Within HSE06 hybrid DFT, Li3AlF6 (C2/c) is found to have a calculated least direct gap of 10.45 eV and a calculated band gap with spin-orbit coupling of 10.45 eV.

orthorhombic BiLuO7Ru2 (Imma) was studied in r2SCAN meta-GGA, where its electrons per atom (filled shells, Lu 5d) equals 1.1, its band centre from the valence band top (filled shells, Lu 5d) equals -4.97 eV, its electrons per atom (filled shells, Lu 4f) equals 14, its band centre from the valence band top (filled shells, Lu 4f) equals -3.97 eV, its electrons per atom (filled shells, Bi 6s) equals 1.8 and its band centre from the valence band top (filled shells, Bi 6s) equals -9.32 eV.

monoclinic Se5Te2Tl4 (Cm) was studied in r2SCAN+rVV10, where its mean Bader basin volume (Tl) equals 30.4 Å³, its mean Bader basin volume (Te) equals 30.5 Å³ and its mean Bader basin volume (Se) equals 32.5 Å³.

Within r2SCAN meta-GGA, monoclinic Au11GaSr (C2/m) is found to have an absorption of a small sphere in water (400 to 700 nm) of 25 μm²/μm³ and an absorption of a small sphere in water (700 to 1350 nm) of 3.4 μm²/μm³.

orthorhombic Bi2O5Te (Aem2) was studied in r2SCAN+rVV10, where its elastic constant (C44) equals 39.8 GPa, its elastic constant (C55) equals 26.2 GPa and its elastic constant (C66) equals 30.6 GPa.

Rb3NaCe2Te6 (C2/m) was studied in r2SCAN+rVV10, where its mean Bader basin volume (Rb) equals 30.2 Å³, its mean Bader basin volume (Na) equals 10.5 Å³, its mean Bader basin volume (Ce) equals 21.6 Å³ and its mean Bader basin volume (Te) equals 52.6 Å³.

Within r2SCAN+rVV10, C14H10O4S2 (C2/c) is found to have a mean Bader charge (C) of 0.20 e, a mean Bader charge (H) of 0.20 e, a mean Bader charge (O) of -1.24 e and a mean Bader charge (S) of 0.08 e.

Within r2SCAN meta-GGA, SrPdPtGe2 (P4/nmm) is found to have a resistivity times mean free path along worst axis of 39.6 ×10⁻¹⁶ Ω m².

Within r2SCAN+rVV10, monoclinic BiGeTe3 (C2/m) is found to have a bulk over shear modulus of 1.55, a longitudinal sound speed of 2.89 km/s, a transverse sound speed of 1.70 km/s, a mean sound speed of 1.89 km/s, a Debye temperature of 177 K and a minimum lattice thermal conductivity of 0.35 W/(m K).

Within r2SCAN+rVV10, triclinic C2H9N4NaO3S (P-1) is found to have a bulk over shear modulus of 2.52, a longitudinal sound speed of 4.51 km/s, a transverse sound speed of 2.29 km/s, a mean sound speed of 2.57 km/s, a Debye temperature of 359 K and a minimum lattice thermal conductivity of 1.1 W/(m K).

The 119Sn Mössbauer spectrum of RaSr3Sn2 (Pmc21) was studied in r2SCAN meta-GGA, where its mean isomer shift against CaSnO3 or SnO2 equals 1.86 mm/s.

Within GW (G0W0@r2SCAN), orthorhombic Ba3P4 (Fdd2) is found to have a calculated band gap of 1.3 eV.

Within r2SCAN+rVV10, K3InCl6 (P21/c) is found to have an elastic constant (C46) of -1.8 GPa.

Within r2SCAN meta-GGA, trigonal F6PbZn2 (P-31m) is found to have an electron density of states mass of 0.58 m_e, an effective density of conduction states at 300 K of 1.1e+19 per cm³, a distance to the next conduction band of 2.09 eV, a hole mass of 1.4 m_e, a hole density of states mass of 2.1 m_e and an effective density of valence states at 300 K of 7.7e+19 per cm³.

tetragonal Au2MgSc2 (P4/mbm) was studied in r2SCAN meta-GGA, where its states at the Fermi level equals 0.80 per eV per atom.

tetragonal B4Rh4Th (P42/nmc) was studied in r2SCAN meta-GGA, where its elastic constant (C11) equals 451 GPa, its elastic constant (C12) equals 142 GPa, its elastic constant (C13) equals 162 GPa, its elastic constant (C33) equals 405 GPa, its elastic constant (C44) equals 67.2 GPa and its elastic constant (C66) equals 107 GPa.

Y4RhIn3 (P4/mmm) was studied in r2SCAN meta-GGA, where its plasma frequency equals 3.54 eV, its rms Fermi velocity equals 4.94 ×10⁵ m/s, its resistivity times mean free path equals 21.3 ×10⁻¹⁶ Ω m², its lowest plasma frequency equals 2.10 eV, its highest plasma frequency equals 4.07 eV and its resistivity times mean free path along best axis equals 16.5 ×10⁻¹⁶ Ω m².

Within r2SCAN with spin–orbit coupling, Sr2LuNbO6 (P21/c) is found to have a valence spin splitting of 0.00 meV, a valence spin splitting coefficient α of 0.00 eV Å, a conduction spin splitting of 0.00 meV and a conduction spin splitting coefficient α of 0.00 eV Å.

Within r2SCAN with spin–orbit coupling, tetragonal In2RaTe4 (I422) is found to have a r2SCAN gap with the coupling of 1.02 eV.

Cs2MgZn3F12 (R-3m) was studied in HSE06 hybrid DFT, where its calculated band gap equals 0.0 eV.

C6H16Cl4N2Pb (P21/c) was studied in r2SCAN+rVV10, where its elastic constant (C11) equals 25.3 GPa, its elastic constant (C12) equals 11.6 GPa, its elastic constant (C13) equals 13.0 GPa, its elastic constant (C22) equals 21.6 GPa, its elastic constant (C23) equals 14.4 GPa and its elastic constant (C33) equals 29.3 GPa.

Within r2SCAN+rVV10 shifted to the HSE06 gap, triclinic Cl8Hg2Pu (P-1) is found to have a refractive index at 589 nm (at 40° from b) of 1.97, a refractive index at 589 nm (at 51° from c) of 2.10 and a refractive index at 589 nm (at 16° from a) of 2.18.

orthorhombic In4IrPtY2 (Amm2) was studied in r2SCAN meta-GGA, where its mean Bader basin volume (Y) equals 16.5 Å³, its mean Bader basin volume (Ir) equals 26.8 Å³, its mean Bader basin volume (Pt) equals 26.6 Å³ and its mean Bader basin volume (In) equals 22.3 Å³.

rhombohedral AlCsHSb (R3m) was studied in r2SCAN+rVV10, where its shear modulus equals 18.2 GPa, its Young's modulus equals 45.3 GPa, its Poisson ratio equals 0.24, its density equals 4.06 g/cm³, its hydrostatic bulk modulus equals 28.9 GPa and its universal anisotropy index equals 0.22.

C3H5KN2O5 (Pnnm) was studied in HSE06 hybrid DFT, where its calculated least direct gap equals 4.88 eV and its calculated band gap with spin-orbit coupling equals 4.80 eV.

Within r2SCAN meta-GGA, tetragonal GaIrZr4 (P4/mcc) is found to have a plasma frequency of 2.34 eV, a rms Fermi velocity of 2.01 ×10⁵ m/s, a resistivity times mean free path of 20.7 ×10⁻¹⁶ Ω m², a lowest plasma frequency of 2.29 eV, a highest plasma frequency of 2.46 eV and a resistivity times mean free path along best axis of 19.7 ×10⁻¹⁶ Ω m².

triclinic C13H13F3O2 (P-1) was studied in r2SCAN+rVV10, where its electrons per atom (filled shells, C 2p) equals 2.7, its band centre from the valence band top (filled shells, C 2p) equals -4.59 eV, its electrons per atom (filled shells, H 1s) equals 0.7, its band centre from the valence band top (filled shells, H 1s) equals -5.02 eV, its electrons per atom (filled shells, O 2p) equals 4.7 and its band centre from the valence band top (filled shells, O 2p) equals -3.67 eV.

orthorhombic Fe2PaSc2 (Immm) was studied in r2SCAN meta-GGA, where its mean Bader basin volume (Pa) equals 26.1 Å³, its mean Bader basin volume (Sc) equals 12.1 Å³ and its mean Bader basin volume (Fe) equals 19.7 Å³.

orthorhombic Br5NaSnTl2 (Cmc21) was studied in r2SCAN+rVV10, where its electrons per atom (filled shells, Br 4p) equals 5.4 and its band centre from the valence band top (filled shells, Br 4p) equals -2.36 eV.

triclinic Ba2MgO14Si4V2 (P1) was studied in r2SCAN+U, where its elastic constant (C44) equals 37.1 GPa, its elastic constant (C55) equals 23.7 GPa, its elastic constant (C66) equals 49.0 GPa, its elastic constant (C14) equals 1.0 GPa, its elastic constant (C15) equals -1.0 GPa and its elastic constant (C16) equals -1.8 GPa.

Within r2SCAN shifted to the HSE06 gap, tetragonal Br2ClCu4I (I-42m) is found to have a calculated onset above band gap of 0.01 eV, an onset of direct absorption at 10 per μm of 4.28 eV, a direct absorption at 589 nm of 0.00 per μm and an efficiency of an ideal solar cell 0.5 μm thick by direct absorption of 14.4 %.

Within r2SCAN meta-GGA, trigonal Ag2BaCaP2 (P-3m1) is found to have a shear modulus of 37.3 GPa, a Young's modulus of 93.2 GPa, a Poisson ratio of 0.25, a density of 5.40 g/cm³, a hydrostatic bulk modulus of 59.0 GPa and a universal anisotropy index of 0.55.